crystal, symmetry, functional, net magnetic moment [μB per atom]
Li2FeV3O10, Pm, PBE+U, 0.31